ωB97X-D3(BJ) run on gaseous ZnCl2(OH2), name: aquadichlorozinc finished: zero-point energy EZP = 0.734 eV, lowest harmonic vibrational frequency = 71 cm-1, highest ν_harm = 3929 cm-1
r²SCAN run on hafnon (HfSiO4), silicon vacancy (VSi), spin magnetic moments of 2 and 1 μB in charge states 0 and -1, respectively (remark: the same atoms are lower as another defect; this method missed its lab check) finished: (1−/0) level relative to the valence band maximum = 1.63 eV, (1−/0) level's depth below the conduction band minimum = 4.37 eV
r2SCAN+rVV10 run on amorphous HfO2 with 6.7 OH per nm², after replacing 3.3 OH per nm² by Br, reaction OH(surface) + 1/2 Br2(g) → Br(surface) + 1/2 O2(g) + 1/2 H2(g), 1.20 nm² cell (remark: not checked against measurements; a rebuilt layer, which a real surface needn't reach; one patch of a glass that a learned potential made) finished: coverage-averaged reaction energy, 0 → this coverage = 1.49 eV
r²SCAN run on amorphous Ga2O3, Ga atom (neighbours O at 1.86, 1.88, 2.04 and 2.16 Å; H at 1.64 Å; nearest metal Ga at 3.08 Å; 1.64 Å from the defect) at an O vacancy holding two H (charge +2; as one H on metal and a hydroxyl; the missing O was bonded to 3 Ga; nearest metals Ga at 1.8 Å, Ga at 1.8 Å, Ga at 2.6 Å, Ga at 3.1 Å and Ga at 3.5 Å) (remark: not checked against measurements; a learned potential made the glass; without the cell's charged background, about 0.2 eV higher per unit of positive charge; with the core hole its sign may differ) finished: initial-state ΔBE(Ga 1s) vs. the Ga mean in the defect-free film = 0.83 eV, initial-state Ga 1s core-level shift (CLS) from the same atom's binding energy in the pristine structure = 0.41 eV
r2SCAN+rVV10 on rescaled rev-vdW-DF2 geometries run on Br substituting for one Si atom at a depth of 4.2 Å in Si-terminated RhSi(011) (MnP structure), axes chosen so that b < a < c (remark: the same calculation in rev-vdW-DF2 missed its lab check on pure metals; a whole plane shifted sideways, so it may depend on the slab's size) finished: E_f(Br_Si) vs. HBr(g) − 0.5 H2(g) and solid Si = 3.44 eV
PBE0-D3(BJ)//ωB97X-D3(BJ) run on gas-phase reaction RhCl(PF3)2 + HCOOH → Rh(HCOO)(PF3)2 + HCl (remark: the same calculation in ωB97M-V missed its lab check on transition metals' reaction enthalpies) finished: enthalpy change from reactants to products at 298 K = -13.1 kJ mol⁻¹
HISS run on oxygen-vacancy–hydrogen complex near the interface of an amorphous Al2O3 film on amorphous In3GaZn2O8, 6.7 Å into the a-In3GaZn2O8 from interface 2 (remark: one site in one model; shallow levels aren't counted; the passivant doesn't stay bonded at the defect; includes a wider rearrangement of the stack) finished: stable charge state across the a-In3GaZn2O8 band gap = 3 e
r²SCAN run on polar orthorhombic (Pca21) Hf0.5Zr0.5O2 with Y on 6.25% of the cation sites and compensating vacancies on 1.56% of the O sites, stress-free, one quasi-random Hf15Zr15Y2O63 cell finished: a-axis length = 5.278 angstrom, cell parameter b = 5.067 angstrom, c = 5.106 angstrom
transition-state theory on ωB97M(2)//PBE0-D3(BJ) run on gas-phase reaction Hf(NEt2)4 + H2O → Hf(NEt2)3(OH) + HNEt2 (remark: not checked against measurements; the reactants first form a complex; the barrier from the reactants' complex may be much higher) finished: common logarithm of the pseudo-unimolecular rate constant in s⁻¹ at 200 °C with the co-reactant at 100 Pa = 4.0, common logarithm of the pseudo-unimolecular rate constant in s⁻¹ at 300 °C with the co-reactant at 100 Pa = 3.6, common logarithm of the pseudo-unimolecular rate constant in s⁻¹ at 400 °C with the co-reactant at 100 Pa = 3.3
DLPNO-CCSD(T)/CBS//B3LYP-D4 plus ωB97M-V/SMD solvation with no outer waters and a literature proton hydration energy run on the aqueous equilibrium [TeO(OH)5]⁻ ⇌ [TeO2(OH)4]²⁻ + H⁺ (remark: the same calculation in ωB97M-V/SMD missed its lab check; the method's mean absolute error on like measurements is 4.4 log units) finished: dissociation constant (pKa, 25 °C) = 16.2
transition-state theory on HSE06-D3(BJ)//r2SCAN+rVV10 run on α-cristobalite SiO2(101) with 4.9 Q3 silanols (single Si-OH) per nm², reaction O-H* + Si(nPr)(OMe)3 → O-Si(OMe)3* + C3H8 (first ligand exchange), 1.63 nm² surface cell (remark: r2SCAN+rVV10 missed its lab check on barriers; a higher saddle may lie on the way) finished: common logarithm of the rate constant in s⁻¹ for the adsorbed reactant to cross the barrier at 100 °C = -15.2, common logarithm of the rate constant in s⁻¹ for the adsorbed reactant to cross the barrier at 200 °C = -9.4, common logarithm of the rate constant in s⁻¹ for the adsorbed reactant to cross the barrier at 300 °C = -5.7, common logarithm of the rate constant in s⁻¹ for the adsorbed reactant to cross the barrier at 400 °C = -3.0
ωB97M-V/C-PCM//B3LYP-D4 run on aqueous-phase Si–N bond cleavage by H2O, aided by F⁻, in the SiN_x model cluster Si(NH2)3-NH2, 3 additional explicit water molecules, 1 M etchant, associative pathway, not the lowest path found (remark: this method missed its lab check; ωB97M-V's Si-N barriers are far below those from measured etch rates) finished: Gibbs energy of activation at 25 °C taken as the largest increase from the reactants or any preceding minimum = 107.4 kJ mol⁻¹
r2SCAN+rVV10//rev-vdW-DF2 run on reaction Mo(PhEt)2(g) + 22 CH3CH2OH(g) → Mo(s) + 22 CH3CHO(g) + 16 CH4(g), PhEt: ethylbenzene (remark: this method missed its lab check, putting depositions too far uphill) finished: electronic energy change of the reaction, ΔE = 4.14 eV, free energy of reaction, ΔGr, at 200 °C and a partial pressure of 1 bar for each gas = -9.74 eV, free energy of reaction, ΔGr, at 300 °C and a partial pressure of 1 bar for each gas = -12.08 eV, free energy of reaction, ΔGr, at 400 °C and a partial pressure of 1 bar for each gas = -14.41 eV
DD-RSH-CAM run on Si2CN4 (Aea2, orthorhombic), hydrogen interstitial (H_i) (remark: a lower state may be missing; this method missed its lab check) finished: (1−/1+) level relative to the valence band maximum = 3.81 eV, (1−/1+) level's depth below the conduction band minimum = 3.66 eV
HSE run on Si2N2O (Cmc21, orthorhombic), complex formed by a nitrogen antisite on the oxygen site and an oxygen vacancy (NO–VO), charge 0, spin 1/2, about Cs symmetry, nucleus: Si with 3 N at 1.75 to 1.77 Å, 3.02 Å from the atom with the most spin, mean of 2 alike finished: site spin magnetisation (Voronoi-cell integration) = -0.002 electrons, PAW-sphere p spin population of the atom = -0.001 electrons
PBE0-D3(BJ)//ωB97X-D3(BJ) run on gaseous GaH2(NHMe), name: dihydrido(methylamido)gallium (remark: not checked against measurements) finished: AIE = 8.28 eV
transition-state theory on optB88-vdW//r2SCAN+rVV10 run on Cu(111) (clean surface), bis(ethylcyclopentadienyl)ruthenium adsorbed on a full inhibitor layer of acetylacetone (enol) (bound by Hacac → C5H7O2* + ½ H2; 2.7 per nm²), 1.48 nm² supercell (remark: not checked against measurements; with estimated vibrations) finished: Arrhenius activation energy of molecular desorption at 250 °C = 0.78 eV, common logarithm of k_des in s⁻¹ for the molecularly adsorbed species leaving intact at 150 °C = 8.9, common logarithm of k_des in s⁻¹ for the molecularly adsorbed species leaving intact at 250 °C = 10.7, common logarithm of k_des in s⁻¹ for the molecularly adsorbed species leaving intact at 350 °C = 11.9
DD-RSH-CAM run on cubic BAs (F-43m), interstitial P (remark: a lower state may be missing; a charge may not be stable; this method missed its lab check) finished: (0/1+) level relative to the valence band maximum = 0.67 eV, (0/1+) level's depth below the conduction band minimum = 1.13 eV
PBEsol on r2SCAN+rVV10 geometries run on (001)-oriented polar orthorhombic ZrO2 (space group Pca2_1) between short-circuited (110)-oriented tantalum electrodes, 8 cation monolayers, bcc tantalum epitaxially strained to the film, atomically sharp interfaces, single domain, P measured from cubic fluorite (remark: the same calculation in HSE06 missed its lab check) finished: electron barrier height for polarization directed away from the interface = 0.88 eV, Φn (P pointing toward the interface) = 1.04 eV, φBp at the interface where P points from the electrode into the film = 2.99 eV, p-type SBH (polarization into the interface) = 2.83 eV
DD-PBE0 run on substitutional N at the O site in a-InGaZnO with In:Ga:Zn = 1:4:1, Fermi energy at the conduction band edge, ½N2 and ½O2 reference states, O site formerly bound to Ga (1.82 Å), Zn (1.96 Å), In (2.08 Å) (remark: a learned potential made the glass; not checked against measurements, and a related check on crystals missed; a single hole may be bound too weakly; one site in one model) finished: energy required to form the defect in charge state 0 = 4.53 eV
ωB97M-V/SMD//B3LYP-D4 run on the first intermediate in the aqueous cleavage of the Si-O bond of SiH(OH)2-OSiH3 (a cluster model of hydrogen silsesquioxane) by water (helped by H3PO4), 3 further explicit waters, etchant at 1 mol/L, associative path; at this point: adduct finished: bond order (Wiberg) of the Si–O linkage to the departing fragment = 0.60, IAO partial charge of the central Si = 1.64 e, IAO charge q(O) of the leaving atom = -1.04 e
RPBE//rev-vdW-DF2 run on decomposition of adsorbed C2H4 to 2 CH2* on tetragonal WSi2(112) terminated by Si finished: intrinsic activation energy of the surface step, from the adsorbed reactant = 1.75 eV, Ea,app (from the gas-phase reactant) = 0.96 eV
TASK run on extra H atom at an interstitial site near the amorphous Al2O3/amorphous InGa3Zn2O8 interface, 1.9 Å inside a-Al2O3 from interface 1, coordinated by 1 O (q = +1) or 1 Ga (q = -1) (remark: one site in one model; shallow levels aren't counted) finished: stable charge state across the a-InGa3Zn2O8 band gap = 1 e
r2SCAN-D4//ωB97X-D3(BJ) run on electron-impact cracking of SiF(OH) gas to SiF⁺ + OH + 2e⁻ (remark: not checked against measurements) finished: 0 K thermochemical threshold energy = 12.92 eV
transition-state theory on r2SCAN+rVV10 run on β-Si3N4(0001) with 6.0 OH and 6.0 NH per nm², reaction O-H* + Hf(OtBu)4 → O-Hf(OtBu)3* + tBuOH (Hf(OtBu)4 = tetrakis(tert-butoxo)hafnium), 1.50 nm² cell, gas at 10 Pa (remark: this method missed its lab check on sticking probabilities; the slab has a lower form) finished: Arrhenius activation energy of the reaction from the adsorbed state at 250 °C = 0.27 eV, log10 of the pre-exponential factor for the reaction from the adsorbed state in s⁻¹ at 250 °C = 10.7, log10 of the rate constant from the adsorbed state in s⁻¹ at 250 °C = 8.1, log10 of the rate constant of the reverse reaction in s⁻¹ at 250 °C = 4.3, log10 of the fraction of impinging molecules that react at 250 °C = -3.7
r2SCAN on HSE06 geometries run on diamond cubic Si (Fd-3m, cubic), complex formed by indium at a substitutional site and an iron interstitial (In_Si–Fe_i), charge 0, spin 3/2, about C2v symmetry, nucleus: Fe with 9 Si at 2.42 to 2.81 Å and 1 In at 2.74 Å, part of the defect and with the most spin (remark: transition-metal guests' couplings missed their lab check; the orbital term is left out, and may be large) finished: isotropic ⁵⁷Fe hyperfine coupling constant A_iso = -8.92 MHz, anisotropic ⁵⁷Fe hyperfine coupling constant b (A∥ = a + 2b) = -1.65 MHz
LAK on r2SCAN geometries run on reduced-density amorphous InGaZnO4 (ρ = 5.24 g cm⁻³), O atom (bonded to 1 In, 1 Ga and 1 Zn; 2.92 Å from the defect) at an O vacancy holding two H (charge 0; as two H on metals; the missing O was bonded to 1 In, 1 Ga and 1 Zn; nearest metals Ga at 1.7 Å, Zn at 1.8 Å, In at 2.7 Å, Zn at 2.8 Å and In at 3.5 Å) (remark: such values missed their lab check; a learned potential made the glass) finished: C_Q (e²qQ/h) of ¹⁷O = 4.37 MHz
r²SCAN run on TiN (Fm-3m, cubic), vacancy-assisted silver migration, substitutional on the N site, paired with V_N finished: magnetic moment of Ag in the lowest-energy state = 0.0 μ_B, relaxation volume in the lowest-energy state = 14.9 Å³, d_min(Ag-Ti) in the lowest-energy configuration = 2.38 angstrom, d_min(Ag-N) in the lowest-energy configuration = 2.99 angstrom
PBEsol ΔSCF on r2SCAN+rVV10 geometries run on bare W(110) slab, O atom (bonded to C, and to W of the surface) of intact adsorbed Mo(CO)6, areal coverage of 0.88 per square nanometer (remark: not checked against measurements; at best metastable, as a reacted form is lower) finished: O 1s binding energy plus the adsorbate-free surface's work function, minus the 1s binding energy of O bonded to C in gaseous hexacarbonylmolybdenum = -4.08 eV
ωB97M-V//PBE0-D3(BJ) run on gas-phase reaction Pt(MeCp)Me3 + H2O → PtMe3(OH) + MeCpH (remark: not checked against measurements; the saddle lies below the separated products; the barrier from the reactants' complex may be much higher) finished: single-step enthalpy of the transition state relative to separated reactants at 298 K = 98.8 kJ mol⁻¹, single-step Gibbs energy of the transition state relative to separated reactants at 298 K and 1 bar = 147 kJ mol⁻¹, single-step Gibbs energy of the transition state relative to separated reactants at 500 K and 1 bar = 180 kJ mol⁻¹, single-step Gibbs energy of the transition state relative to separated reactants at 700 K and 1 bar = 213 kJ mol⁻¹
binary-encounter-Bethe (BEB) theory on Hartree-Fock orbitals with an ωB97M-V threshold run on gaseous Cu(OiPr), name: isopropoxocopper (remark: not checked against measurements; Hartree-Fock's electronic state may differ from DFT's) finished: total electron ionization cross section at 70 eV = 12.5 Å², total electron ionization cross section at 100 eV = 12.8 Å², total electron ionization cross section at 200 eV = 11.2 Å², total electron ionization cross section at 500 eV = 7.23 Å², total electron ionization cross section at 1000 eV = 4.59 Å²
r²SCAN run on amorphous In-Ga-Zn oxide (In:Ga:Zn = 1:2:1), Ga atom (bonded to 4 O; 2.83 Å from the defect) at interstitial H (charge -1; as a hydroxyl; nearest metals Ga at 2.5 Å, Ga at 2.6 Å, Zn at 2.6 Å, In at 2.8 Å and Ga at 2.8 Å) (remark: not checked against measurements; a learned potential made the glass; it may ionize in a larger cell; metals trap two of the electrons, and in HSE06 such forms are almost never as stable as charge +1; without the cell's charged background, about 0.2 eV higher per unit of positive charge; with the core hole its sign may differ) finished: initial-state ΔBE(Ga 1s) vs. the Ga mean in the defect-free film = -0.26 eV, initial-state Ga 1s core-level shift (CLS) from the same atom's binding energy in the pristine structure = 0.03 eV